According to DFT (r2SCAN), smithsonite (ZnCO3) (R-3c) has a mass density of 4.46 g cm⁻³, a formation energy with respect to competing phases of -100 meV atom⁻¹ and a cohesive energy (E_coh) of 5.10 eV per atom. In experiments on ZnCO3 (R-3c), the density is 4398 kg/m³ (trigonal, 298 K).